Computed values

HSE06 predicts that BiCu2KCl6 (P-1) has a calculated maximum gap around the Fermi energy of 3.455 eV and a calculated energy of the lowest unoccupied state relative to the highest occupied state of 3.455 eV.
optPBE-vdW gives ordered K0.5Rb0.5AgO2 (Amm2) a Debye temperature derived from elastic moduli of 220.1 K.